Computed values

Crystal  Case  Theory  Remark  (0/-1) charge transition level above the VBM of 4H-SiC [eV]
regular Si atom (as a self-trapping site) near the interface of SiO2 on the polar faces of 4H-SiC (model 3)  2.6 Å inside the a-SiO2 layer, measured from interface 1 with the Si-face (0001) of 4H-SiC, site bonded to 4 O atoms  TASK  one site in one model; one charge is only metastable; the same calculation in HSE06 missed its lab check  4.67